DFT results

RhPtAgAl (F-43m) / HSE / formation energy: -0.33 eV per atom
orthorhombic Mn2Pd3Au3 (Pmmm) / vdW-DF-cx (remark: doubtful: it includes the strain energy of another functional's geometry) / formation energy: -0.18 eV per atom
orthorhombic Ti3Se (Cmcm) / optB88-vdW (remark: doubtful: it includes the strain energy of another functional's geometry) / formation energy: -0.63 eV per atom
Cs2NiF5 (P4/mmm) / r²SCAN+rVV10 / formation energy: -2.65 eV per atom
tetragonal TiCr5Ga2 (P-4m2) / MS-PBEl (remark: doubtful: it includes the strain energy of another functional's geometry) / formation energy: 0.03 eV per atom
hexagonal Hf4AlC3 (P6_3/mmc) / HSE (remark: doubtful: it includes the strain energy of another functional's geometry) / formation energy: -0.99 eV per atom
cubic Sc3TiO (Pm-3m) / SevenNet-l3i5 (machine-learned potential) (remark: not the ground state) / formation energy: -1.15 eV per atom
tetragonal Ca5Pb4Al (P4/mmm) / HSE / formation energy: -0.49 eV per atom
orthorhombic ScTiNO2 (Imma) / SCAN / formation energy: -2.82 eV per atom
trigonal CdHfN2 (P3m1) / vdW-DF-C09 / formation energy: -1.17 eV per atom
rhombohedral Hf4IrNi3 (R-3m) / HSE (remark: doubtful: it includes the strain energy of another functional's geometry) / formation energy: -0.55 eV per atom
rhombohedral Co4Ag (R-3m) / BEEF-vdW (remark: doubtful: it includes the strain energy of another functional's geometry) / formation energy: 0.25 eV per atom
monoclinic Pb7STe6 (C2/m) / MS0 (remark: doubtful: it includes the strain energy of another functional's geometry) / formation energy: -0.37 eV per atom
MoW3S7Te (P3m1) / vdW-DF-C09 (remark: doubtful: it includes the strain energy of another functional's geometry) / formation energy: -1.01 eV per atom
orthorhombic TiNbRu3Al3 (Pmm2) / GGA-PBEsol / formation energy: -0.38 eV per atom
monoclinic Ba2Bi2O7 (C2/m) / GGA-PBEsol / formation energy: -1.60 eV per atom
AgCdF3 (Pm-3m) / r²SCAN / formation energy: -1.76 eV per atom
Hf5Ni3 (P4/mmm) / r²SCAN / formation energy: -0.33 eV per atom
trigonal Li2WF6 (P-31m), P-31m ordering, 33% unlike pairs / GGA-PBEsol / formation energy: -2.09 eV per atom
tetragonal In3GaAs3Sb (P4/mmm) / WC (remark: doubtful: it includes the strain energy of another functional's geometry) / formation energy: 0.00 eV per atom
cubic Lu3AlO (Pm-3m) / GGA-PBEsol / formation energy: -1.35 eV per atom
trigonal Ce2ZrO6 (P-3m1) / GGA-PBEsol / formation energy: -3.47 eV per atom
MgCdSn4O6 (Pm) / MACE-MPA-0 (machine-learned potential) / formation energy: -1.50 eV per atom
tetragonal ZrV5Cr2 (I4/mmm) / HSE / formation energy: 0.50 eV per atom